YCl3 (yttrium(III) chloride) [P63/m, hexagonal] by HSE03 -> calculated minimum direct band gap 5.121 eV
luzonite-type In0.25Ga0.75As, -1.2% isotropic strain within the (001) plane by r2SCAN meta-GGA -> calculated minimum direct band gap 0.624 eV; vs experiment: In0.25Ga0.75As (alloy, F-43m): band gap = 1.18 eV (film, strained on GaAs, optical measurement)
ordered SnS1.6Se0.4 [P3m1, trigonal] by DFT-LDA -> calculated minimum direct band gap 1.081 eV
Cd2HfSnO6 [C2/m, monoclinic] by vdW-DF-cx -> calculated minimum direct band gap 1.707 eV